Calculated properties

Q: What does DFT (r2SCAN) give for an O atom (bonded to 1 In and 2 Ga at 1.84 to 2.21 Å) in amorphous InGaZnO_x (In/Ga/Zn molar ratio 2/3/1) (defect-free, quenched sample 7) (remark: such values missed their lab check; a learned potential made the glass)?
A: The ¹⁷O quadrupolar coupling constant C_Q is -2.87 MHz and the η (EFG) is 0.83.

Task: estimate the LAK on r²SCAN geometries result for an O atom (bonded to 1 In and 2 Ga; 2.92 Å from the defect) at an O vacancy with one H 2.1 Å away (charge -1; as H on metal; the missing O was bonded to 1 In and 2 Ga; the metals nearest to the vacant site are Ga at 1.4 Å, In at 1.7 Å, Ga at 2.5 Å, Ga at 3.4 Å and Ga at 3.4 Å) in amorphous In-Ga oxide (In:Ga = 1:1) (remark: such values missed their lab check; a learned potential made the glass; the structure isn't a minimum in HSE06; metals trap two of the electrons, and in HSE06 such forms are almost never as stable as charge +1; the sign means little, as η is near 1).
Answer: ¹⁷O quadrupolar coupling constant C_Q -3.47 MHz

Q: What does HSE06 on r²SCAN geometries give for an O atom (bonded to 4 Zn at 1.90 to 2.07 Å) in amorphous InGaZnO_x (In/Ga/Zn molar ratio 5/1/6) (defect-free, quenched sample 6) (remark: such values missed their lab check; a learned potential made the glass)?
A: The ¹⁷O quadrupolar coupling constant C_Q is -2.18 MHz.

Task: estimate the DFT (r2SCAN) result for an O atom (bonded to 1 Ga and 2 Zn at 1.85 to 1.97 Å) in amorphous Ga-Zn oxide (Ga:Zn = 5:1) (defect-free, quenched sample 6) (remark: such values missed their lab check; a learned potential made the glass; the sign means little, as η is near 1).
Answer: ¹⁷O quadrupolar coupling constant C_Q 4.36 MHz and η (EFG) 0.99

Q: What does DFT (r2SCAN) give for an O atom (bonded to 4 Zn; 3.21 Å from the defect) at an O vacancy (charge 0; the missing O was bonded to 1 Ga and 3 Zn; nearest metals Zn at 1.6 Å, Ga at 1.6 Å, Zn at 1.8 Å, Ga at 3.0 Å and Zn at 3.0 Å) in amorphous Ga-Zn oxide (Ga:Zn = 1:1) (remark: such values missed their lab check; a learned potential made the glass)?
A: The ¹⁷O quadrupolar coupling constant C_Q is -2.25 MHz and the η (EFG) is 0.59.

Task: estimate the DFT (r2SCAN) result for an O atom (bonded to 1 In, 1 Ga and 1 Zn at 1.81 to 2.48 Å) in amorphous In-Ga-Zn oxide (In:Ga:Zn = 1:2:1) (defect-free, quenched sample 6) (remark: such values missed their lab check; a learned potential made the glass).
Answer: ¹⁷O quadrupolar coupling constant C_Q -4.47 MHz and η (EFG) 0.78

Task: estimate the DFT (r2SCAN) result for an O atom (bonded to 3 Ga at 1.90 to 2.04 Å) in Ga$_2$O$_3$ in the amorphous state (defect-free, quenched sample 8) (remark: such values missed their lab check; a learned potential made the glass).
Answer: ¹⁷O quadrupolar coupling constant C_Q -4.08 MHz and η (EFG) 0.66

Q: What does LAK on r²SCAN geometries give for an O atom (bonded to 3 Ga; 3.52 Å from the defect) at an O vacancy holding two H (charge +2; as one H on metal and a hydroxyl; the missing O was bonded to 1 In, 1 Ga and 1 Zn; nearest metals Zn at 1.9 Å, Ga at 1.9 Å, In at 2.3 Å, Ga at 3.3 Å and In at 3.7 Å) in amorphous InGaZnO_x (In/Ga/Zn molar ratio 3/2/1) (remark: such values missed their lab check; a learned potential made the glass)?
A: The ¹⁷O quadrupolar coupling constant C_Q is 5.57 MHz.

Task: estimate the DFT (r2SCAN) result for an O atom (bonded to 2 In and 2 Zn; 2.77 Å from the defect) at an O vacancy (charge +2; the missing O was bonded to 2 In and 2 Zn; nearest metals Zn at 2.2 Å, In at 2.5 Å, Zn at 2.6 Å, In at 2.6 Å and Zn at 3.3 Å) in amorphous In-Zn-O with In:Zn = 1:2 (remark: such values missed their lab check; a learned potential made the glass).
Answer: ¹⁷O quadrupolar coupling constant C_Q -2.02 MHz and η (EFG) 0.54

Q: What does DFT (r2SCAN) give for an O atom (bonded to 2 In and 2 Zn; 2.27 Å from the defect) at an O vacancy holding two H (charge +2; as one H on metal and a hydroxyl; the missing O was bonded to 3 In; nearest metals In at 2.0 Å, In at 2.3 Å, In at 2.7 Å, Zn at 2.8 Å and In at 3.5 Å) in amorphous In-Zn oxide (In:Zn = 5:1) (remark: such values missed their lab check; a learned potential made the glass)?
A: The ¹⁷O quadrupolar coupling constant C_Q is -1.25 MHz and the η (EFG) is 0.67.

Task: estimate the LAK on r²SCAN geometries result for an O atom (bonded to 3 Ga; 3.56 Å from the defect) at an O vacancy with one H 2.7 Å away (charge -1; as H on metal; the missing O was bonded to 1 In, 1 Ga and 1 Zn; the metals nearest to the vacant site are In at 1.3 Å, Ga at 1.6 Å, Zn at 2.7 Å, In at 3.1 Å and Ga at 3.4 Å) in a-InGaZnO$_4$ (cooling rate 270 K/ps) (remark: such values missed their lab check; a learned potential made the glass; metals trap two of the electrons, and in HSE06 such forms are almost never as stable as charge +1).
Answer: ¹⁷O quadrupolar coupling constant C_Q 5.87 MHz

Q: What does HSE06 on r²SCAN geometries give for an O atom (bonded to 3 In and 1 Zn at 1.89 to 2.32 Å) in amorphous In-Ga-Zn oxide (In:Ga:Zn = 3:1:1) (defect-free, quenched sample 6) (remark: such values missed their lab check; a learned potential made the glass)?
A: The ¹⁷O quadrupolar coupling constant C_Q is 1.79 MHz.

Q: What does LAK on r²SCAN geometries give for an O atom (bonded to 3 Ga; 3.97 Å from the defect) at an O vacancy holding two H (charge +2; as one H on metal and a hydroxyl; the missing O was bonded to 2 Ga; nearest metals Ga at 1.8 Å, Ga at 2.0 Å, Ga at 2.7 Å, In at 3.3 Å and In at 3.5 Å) in amorphous In-Ga-O with In:Ga = 1:2 (remark: such values missed their lab check; a learned potential made the glass)?
A: The ¹⁷O quadrupolar coupling constant C_Q is 5.54 MHz.

Task: estimate the DFT (r2SCAN) result for an O atom (bonded to 4 In; 3.03 Å from the defect) at an O vacancy (charge +2; the missing O was bonded to 3 In; nearest metals In at 1.8 Å, In at 2.4 Å, In at 2.5 Å, In at 3.2 Å and In at 3.3 Å) in amorphous In-Ga-Zn oxide (In:Ga:Zn = 10:1:1) (remark: such values missed their lab check; a learned potential made the glass).
Answer: ¹⁷O quadrupolar coupling constant C_Q 1.64 MHz and η (EFG) 0.14

Task: estimate the DFT (r2SCAN) result for an O atom (bonded to 1 Ga and 3 Zn; 2.96 Å from the defect) at interstitial H (charge +1; as a hydroxyl; nearest metals Ga at 2.3 Å, Ga at 2.4 Å, Zn at 2.5 Å, Zn at 2.9 Å and Ga at 3.1 Å) in amorphous InGaZnO_x (In/Ga/Zn molar ratio 1/3/2) (remark: such values missed their lab check; a learned potential made the glass; includes a lasting rearrangement of the glass).
Answer: ¹⁷O quadrupolar coupling constant C_Q 1.76 MHz and η (EFG) 0.76

Q: What does LAK on r²SCAN geometries give for an O atom (bonded to 4 In; 3.28 Å from the defect) at interstitial H (charge -1; as H on metal; nearest metals In at 1.8 Å, In at 2.0 Å, Ga at 2.4 Å, Ga at 3.3 Å and Ga at 3.6 Å) in amorphous In-Ga-O with In:Ga = 2:1 (remark: such values missed their lab check; a learned potential made the glass; usually not the lowest form at this charge)?
A: The ¹⁷O quadrupolar coupling constant C_Q is 3.19 MHz.

Q: What does DFT (r2SCAN) give for an O atom (bonded to 2 In and 1 Ga; 3.45 Å from the defect) at an O vacancy (charge +2; the missing O was bonded to 3 Ga; nearest metals Ga at 1.7 Å, Ga at 2.3 Å, Ga at 2.3 Å, Ga at 3.4 Å and Ga at 3.6 Å) in amorphous InGaZnO_x (In/Ga/Zn molar ratio 1/4/1) (remark: such values missed their lab check; a learned potential made the glass; the sign means little, as η is near 1)?
A: The ¹⁷O quadrupolar coupling constant C_Q is 4.48 MHz and the η (EFG) is 0.93.

Q: What does HSE06 on r²SCAN geometries give for an O atom (bonded to 2 In and 1 Zn at 2.06 to 2.11 Å) in amorphous In-Zn-O with In:Zn = 2:1 (defect-free, quenched sample 7) (remark: such values missed their lab check; a learned potential made the glass)?
A: The ¹⁷O quadrupolar coupling constant C_Q is -1.89 MHz.

Task: estimate the HSE06 on r²SCAN geometries result for an O atom (bonded to 2 In and 2 Zn at 2.02 to 2.26 Å) in amorphous In-Ga-Zn oxide (In:Ga:Zn = 4:1:1) (defect-free, quenched sample 7) (remark: such values missed their lab check; a learned potential made the glass).
Answer: ¹⁷O quadrupolar coupling constant C_Q 3.18 MHz

Task: estimate the LAK on r²SCAN geometries result for an O atom (bonded to 4 In; 2.63 Å from the defect) at an O vacancy holding two H (charge +2; as one H on metal and a hydroxyl; the missing O was bonded to 3 In and 1 Ga; nearest metals In at 2.1 Å, Ga at 2.2 Å, In at 2.2 Å, In at 2.5 Å and In at 3.4 Å) in amorphous In-Ga-O with In:Ga = 3:1 (remark: such values missed their lab check; a learned potential made the glass).
Answer: ¹⁷O quadrupolar coupling constant C_Q -2.77 MHz

Q: What does HSE06 on r²SCAN geometries give for an O atom (neighbours Ga at 1.80 Å (which has 4 O), Zn at 1.88 Å (4 O), Zn at 2.03 Å (5 O); 2.35 Å from the defect) at interstitial H (charge -1; as H on metal; nearest metals Ga at 1.6 Å, Zn at 1.7 Å, Zn at 2.8 Å, Ga at 3.1 Å and Zn at 3.4 Å) in amorphous Ga-Zn-O with Ga:Zn = 1:2 (remark: such values missed their lab check; a learned potential made the glass; usually not the lowest form at this charge; includes a lasting rearrangement of the glass)?
A: The ¹⁷O quadrupolar coupling constant C_Q is 5.11 MHz and the η (EFG) is 0.67.

Q: What does HSE06 on r²SCAN geometries give for an O atom (bonded to 1 Ga and 3 Zn; 3.06 Å from the defect) at interstitial H (charge -1; as a hydroxyl; nearest metals Zn at 2.3 Å, Zn at 2.3 Å, Zn at 2.6 Å, Zn at 2.7 Å and In at 2.8 Å) in amorphous InGaZnO_x (In/Ga/Zn molar ratio 1/3/6) (remark: such values missed their lab check; a learned potential made the glass; metals trap two of the electrons, and in HSE06 such forms are almost never as stable as charge +1; the sign means little, as η is near 1)?
A: The ¹⁷O quadrupolar coupling constant C_Q is 3.09 MHz.

Task: estimate the DFT (r2SCAN) result for an O atom (bonded to 4 In; 2.93 Å from the defect) at interstitial H (charge -1; as a hydroxyl; nearest metals In at 2.3 Å, In at 2.6 Å, In at 2.7 Å, In at 2.9 Å and In at 3.0 Å) in In$_2$O$_3$ in the amorphous state (remark: such values missed their lab check; a learned potential made the glass; metals trap two of the electrons, and in HSE06 such forms are almost never as stable as charge +1; includes a lasting rearrangement of the glass).
Answer: ¹⁷O quadrupolar coupling constant C_Q 4.66 MHz and η (EFG) 0.76

Q: What does HSE06 on r²SCAN geometries give for an O atom (neighbours Zn at 1.91 Å (which has 4 O), Zn at 2.02 Å (5 O), In at 2.07 Å (3 O); 3.0 Å from the defect) at an O vacancy holding one H (charge -1; as H on metal; the missing O was bonded to 3 In and 1 Zn; nearest metals Zn at 1.8 Å, In at 1.9 Å, Zn at 2.0 Å, In at 2.8 Å and In at 3.7 Å) in amorphous In-Zn-O with In:Zn = 1:3 (remark: such values missed their lab check; a learned potential made the glass; it may ionize in a larger cell; metals trap two of the electrons, and in HSE06 such forms are almost never as stable as charge +1; includes a lasting rearrangement of the glass)?
A: The ¹⁷O quadrupolar coupling constant C_Q is 5.86 MHz and the η (EFG) is 0.32.

Task: estimate the DFT (r2SCAN) result for an O atom (bonded to 3 Ga at 1.85 to 1.89 Å) (the higher in coupling of 2 such) in amorphous In-Ga oxide (In:Ga = 1:5) (defect-free, quenched sample 4) (remark: such values missed their lab check; a learned potential made the glass).
Answer: ¹⁷O quadrupolar coupling constant C_Q 6.67 MHz and η (EFG) 0.22

Task: estimate the DFT (r2SCAN) result for an O atom (bonded to 3 In and 1 Zn at 1.98 to 2.27 Å) in amorphous In-Zn-O with In:Zn = 1:1 (defect-free, quenched sample 7) (remark: such values missed their lab check; a learned potential made the glass).
Answer: ¹⁷O quadrupolar coupling constant C_Q -2.52 MHz and η (EFG) 0.85

Task: estimate the DFT (r2SCAN) result for an O atom (bonded to 1 Ga and 3 Zn; 3.48 Å from the defect) at interstitial H (charge -1; as a hydroxyl; nearest metals Zn at 2.5 Å, Zn at 2.5 Å, In at 2.7 Å, Ga at 2.7 Å and Zn at 3.2 Å) in amorphous InGaZnO_x (In/Ga/Zn molar ratio 2/1/3) (remark: such values missed their lab check; a learned potential made the glass; it may ionize in a larger cell; metals trap two of the electrons, and in HSE06 such forms are almost never as stable as charge +1).
Answer: ¹⁷O quadrupolar coupling constant C_Q -1.78 MHz and η (EFG) 0.56

Task: estimate the LAK on r²SCAN geometries result for an O atom (bonded to 4 Zn; 3.11 Å from the defect) at interstitial H (charge -1; as a hydroxyl; nearest metals Zn at 2.4 Å, Zn at 2.5 Å, Zn at 2.7 Å, Zn at 2.8 Å and Zn at 2.8 Å) in amorphous In-Zn-O with In:Zn = 1:5 (remark: such values missed their lab check; a learned potential made the glass; it may ionize in a larger cell; metals trap two of the electrons, and in HSE06 such forms are almost never as stable as charge +1).
Answer: ¹⁷O quadrupolar coupling constant C_Q -2.46 MHz